Ga<sub>3</sub>PAs<sub>2</sub> [C222<sub>1</sub>] | HSE06 | energy of formation: -0.5 eV per atom
PbS [P63/mmc] | PBEsol | energy of formation: -0.5 eV per atom [experiment: PbS (Fm-3m): formation enthalpy -100.4 kJ/mol (298 K)]
wurtzite-stannite SnHgAg<sub>2</sub>S<sub>4</sub> | SevenNet-0 (machine-learned potential) | energy of formation: -0.2 eV per atom
Cu2HgGeSe3Te [Amm2] | r2SCAN | energy of formation: -0.2 eV per atom